* rearranged form of amorphous HfO2 with F, then modified (O replaced by 2 F: 5.0 per nm²), recoil ejection of HfF5 from the surface, kick along the outward normal to the group HfF5 as a whole with ligands that it shared with its neighbours, which has 2 Hf-F and 4 F-Hf bonds to the surface and whose Hf lies 1.82 Å below the highest atom, 1.19 nm² cell at 0 K, one trajectory after a recoil of 7.741 eV, the departing fragment being the kicked atoms with any ligands that hung on them, less any that have broken away: r2SCAN molecular dynamics (remark: may be off, as the trajectory didn't conserve energy well; a learned potential made the glass) total on-site magnetic moment of the departing fragment's atoms at 401.03 fs 0.00 μB, total on-site magnetic moment of the departing fragment's atoms at 458.03 fs 0.00 μB, total on-site magnetic moment of the departing fragment's atoms at 542.03 fs 0.00 μB
* α-cristobalite SiO2(101) with 4.9 Si–H per nm², recoil ejection of Si from the surface, kick along the outward normal to the Si atom, which has 4 Si-O bonds to the surface and lies 2.36 Å below the highest atom, 1.63 nm² cell at 0 K, one trajectory after a recoil of 30.41 eV, the departing fragment being the kicked atoms with any ligands that hung on them, less any that have broken away: r2SCAN molecular dynamics total on-site magnetic moment of the departing fragment's atoms at 3.82 fs 0.00 μB, total on-site magnetic moment of the departing fragment's atoms at 8.07 fs 0.18 μB, total on-site magnetic moment of the departing fragment's atoms at 11.82 fs 0.29 μB, total on-site magnetic moment of the departing fragment's atoms at 16.7 fs 0.08 μB, total on-site magnetic moment of the departing fragment's atoms at 22.28 fs 0.02 μB, total on-site magnetic moment of the departing fragment's atoms at 28.88 fs 0.05 μB